DFT results

We ran DFT (r2SCAN) on ReMo₃S₇Se (P3m1, trigonal) and found that its magnetic moment is 0.06 μB per atom. We ran DFT (PBEsol) on GdY₂Ag₃In₃ (Amm2, orthorhombic) ((001) plane strained biaxially by +1%, remaining dimensions unchanged) and found that its density of states within about 0.2 eV of the Fermi level is 0.482 states/eV per atom, its spin polarisation near the Fermi level is -8.07 %, its largest spin moment on one atom is 6.811 μB, its energy relative to the unstrained cell is 2.351 meV/atom and its mean in-plane stress, positive in tension is 1.728 GPa.